Calculated properties

Calculations on Co3Sb4O6F6 (R3) with r2SCAN+U yield an electron DOS mass mde of 0.94 m0, an effective conduction band density of states (300 K) of 2.3e+19 cm⁻³, an energy separation to the next conduction band of the same spin of 0.00 eV, a mh* of 27 m0, a mh* (DOS) of 17 m0 and an effective density of states in the valence band at 300 K of 1.8e+21 cm⁻³. Calculations on Sn3AuTe4 (R3m) with r2SCAN+rVV10 yield an Au 5d electron count per atom (filled states) of 9.7, an occupied Au 5d band center relative to the Fermi level of -4.02 eV, a Sn 5s electron count per atom (filled states) of 1.8, an occupied Sn 5s band center relative to the Fermi level of -6.27 eV, a Sn 5p electron count per atom (filled states) of 2.0 and a Te 5s electron count per atom (filled states) of 1.8. Calculations on Sr2MnRh4Ge3 (P-4m2) with DFT-r2SCAN yield an unscreened plasma frequency of 2.65 eV, a root-mean-square Fermi velocity of 3.74 ×10⁵ m/s, a ρ0 × λ of 28.3 ×10⁻¹⁶ Ω m², an ωp,min of 2.55 eV, a largest intraband plasma frequency of 2.69 eV and a ρ0λ along the best axis of 27.7 ×10⁻¹⁶ Ω m². With DFT-r2SCAN, we obtain for BaY2Ag3 (P4/mmm) an unscreened plasma frequency of 4.27 eV, a root-mean-square Fermi velocity of 5.20 ×10⁵ m/s, a ρ0 × λ of 14.7 ×10⁻¹⁶ Ω m², an ωp,min of 2.68 eV, a largest intraband plasma frequency of 4.88 eV and a ρ0λ along the best axis of 11.7 ×10⁻¹⁶ Ω m². With DFT-r2SCAN, we obtain for CrSc3B7 (Cmcm) a Fermi-level density of states of 0.19 per eV per atom. With r2SCAN+rVV10, we obtain for NaYGe2Br8 (P-1) a sodium electric field gradient (Vzz) of 0.47 ×10²¹ V/m², an asymmetry parameter of the electric field gradient at Na of 0.50, a Na quadrupolar coupling constant CQ (absolute value) of 1.18 MHz, a maximum sodium nuclear quadrupole resonance (NQR) frequency of 0.616 MHz, an yttrium electric field gradient (Vzz) of -1.75 ×10²¹ V/m² and an asymmetry parameter of the electric field gradient at Y of 0.75. Calculations on NaCs2SbBr6 (Fm-3m) with r2SCAN+rVV10 yield a computed E_gap of 2.75 eV. Calculations on CuPd4La2Sb3 (P-4m2) with DFT-r2SCAN yield a La 5d electron count per atom (filled states) of 2.1, an occupied La 5d band center relative to the Fermi level of -2.40 eV, a La 4f electron count per atom (filled states) of 0.2, an occupied La 4f band center relative to the Fermi level of -1.85 eV, a Pd 4d electron count per atom (filled states) of 9.4 and an occupied Pd 4d band center relative to the Fermi level of -3.38 eV.